{"formula": "orthorhombic Sr₂Mg₂GaSn", "sg": "Pmc2₁", "xc": "SCAN+rVV10", "remark": "doubtful: it includes the strain energy of another functional's geometry", "energy of mixing from SrMgSn and SrMgGa in the Pnma structure [meV/atom]": 9.028}